First-principles data

r2SCAN ΔSCF on r2SCAN+rVV10 geometries gives a surface Hf atom (bonded to 4 O and 2 F, and to O of the adsorbate; 1.1 Å below the adsorbate-free surface's top heavy atom; one of 2 alike) beside intact adsorbed Mo(CO)6 on fluorinated monoclinic HfO2(001), with 7.6 bridging F per nm² (coverage 0.95 per nm²) (remark: its lab check passed, but had no case like this; one of several forms of this termination; the surface is metastable, as it has a lower form; less sure for a transition metal in a compound) an E_B(Hf 4f7/2) − E_B(substrate Hf 4f7/2) of 0.14 eV, a Hf 4f7/2 initial-state shift vs. the substrate line of -0.09 eV and a core-hole screening contribution to the Hf 4f7/2 BE shift relative to the substrate signal of 0.23 eV.